Calculated properties

Formula & Space group & Method & Calculated bandgap [eV] \\
\hline
Ag2CdGeSe3Te & Cm & DFT-LDA & 0.00 \\